Computed values

orthorhombic MoTc₂B [#63] by r²SCAN -> ρ_calc 10.18 g/cc, energy above the lowest-energy combination of other phases -35 meV atom⁻¹, cohesive energy per atom 6.41 eV atom⁻¹, DOS(EF) 0.51 per eV per atom
cubic Sc₂AuGa [#225] by r²SCAN -> ρ_calc 7.69 g/cc, energy above the lowest-energy combination of other phases 26 meV atom⁻¹, cohesive energy per atom 4.32 eV atom⁻¹, DOS(EF) 0.48 per eV per atom
triclinic Ba₆Mn₅V₂O₃(PO₄)(P₂O₇)₅ [#1] by r2SCAN+U -> ρ_calc 4.17 g/cc
LuScMg4Rh4 [Cmmm] by r²SCAN -> ρ_calc 7.07 g/cc, energy above the lowest-energy combination of other phases 10 meV atom⁻¹, cohesive energy per atom 4.37 eV atom⁻¹, DOS(EF) 0.36 per eV per atom
cubic Fe₂Mo₃O₁₂ (iron(III) molybdate) [#230] by r2SCAN+U -> ρ_calc 3.77 g/cc, energy above the lowest-energy combination of other phases 60 meV atom⁻¹
monoclinic La₄Nd₂O₉ [#12] by r²SCAN -> ρ_calc 6.78 g/cc, energy above the lowest-energy combination of other phases 4 meV atom⁻¹
tetragonal Ti₅N₇ [#123] by r²SCAN -> ρ_calc 4.59 g/cc, energy above the lowest-energy combination of other phases 105 meV atom⁻¹, cohesive energy per atom 6.30 eV atom⁻¹, DOS(EF) 0.49 per eV per atom
orthorhombic CoTiSbO₆ [#35] by r2SCAN+U -> ρ_calc 5.83 g/cc
orthorhombic CuPtS₂ [#47] by r²SCAN -> ρ_calc 7.27 g/cc, energy above the lowest-energy combination of other phases 78 meV atom⁻¹, cohesive energy per atom 4.21 eV atom⁻¹, DOS(EF) 0.33 per eV per atom
tetragonal Na₂ReO₄ [#139] by r²SCAN -> ρ_calc 5.61 g/cc, energy above the lowest-energy combination of other phases 59 meV atom⁻¹, cohesive energy per atom 4.88 eV atom⁻¹, DOS(EF) 0.10 per eV per atom
TiSi15C16 [I-43m] by r²SCAN -> ρ_calc 3.27 g/cc, energy above the lowest-energy combination of other phases 73 meV atom⁻¹, cohesive energy per atom 6.41 eV atom⁻¹
monoclinic RbBa₃BiZn₂Ge₃O₁₄ [#4] by r²SCAN -> ρ_calc 5.19 g/cc, energy above the lowest-energy combination of other phases 50 meV atom⁻¹, cohesive energy per atom 4.71 eV atom⁻¹